First-principles data

formula & symmetry & system & method & result \\
\hline
beta-Ga2O3 & C2/m & In on Ga's site next to a vacancy of Ga, charge -1, spin 1, on the Ga site with 4 O at a mean 1.84 Å and the Ga site with 6 O at a mean 2.00 Å, about Cs symmetry & r2SCAN on HSE06 geometries & total net spin on gallium atoms -0.04 electrons; total net spin on indium atoms 0.00 electrons; total net spin on oxygen atoms 2.04 electrons \\
wurtzite gallium mononitride & - & oxygen-vacancy pair (ON–VN), charge state +1, total spin 1/2, point group approx. Cs & r2SCAN on HSE06 geometries & total net spin on gallium atoms 0.63 electrons; total net spin on nitrogen atoms 0.30 electrons; total net spin on oxygen atoms 0.07 electrons \\